Simulation summary

Formula	Symmetry	System	Functional	Remark	Result
α-cristobalite SiO2(101) with 4.9 single silanols per nm²	-	band of the O-H stretch of hydrogen-bonded OH bonded to Si (the higher in wavenumber of 2 such; one mode per cell) at the reacting site after the step Al-O-H* + Hf(NMe2)4 → Al-O-Hf(NMe2)3* + HNMe2 (earlier: AlMe3 monomer binds at O-H and loses Me as CH4, then H2O replaces the grafted group's Me with OH, releasing CH4 (twice)), 1.6 nm² cell	r2SCAN+rVV10	not checked against measurements; the product may have lower forms	I_IR per cell (E ⊥ surface) 200 km/mol
monoclinic HfO2	P21/c	C on O's site next to Ti on Hf's site, charge -1, spin 1/2, on the O site with 4 Hf at a mean 2.20 Å, about C1 symmetry, nucleus: C with 1 Ti at 1.98 Å and 3 Hf at 2.25 to 2.34 Å, part of the defect and with the most spin	PBEsol on HSE06 geometries	this charge is never the stable one	¹³C isotropic hyperfine parameter a_iso 33.5 MHz; dipolar ¹³C hyperfine coupling constant T (A∥ = a_iso + 2T) 51.4 MHz; spin density integrated over the atom's Voronoi cell 0.638 electrons